{"compound": "In2ClF", "space_group": "P21/m", "method": "r2SCAN+rVV10", "theoretical least direct gap [eV]": 1.48}